Within HSE06, O vacancy with 2 added H atoms near the monoclinic HfO₂(001)/amorphous SiO₂ interface (z = 0.7 Å into m-HfO₂, with z = 0 at interface 1) (remark: one site in one model; this method missed its lab check) is found to have an isotropic Hf-177 hyperfine coupling of the atom with the most spin (charge state +1) of -58.6 MHz.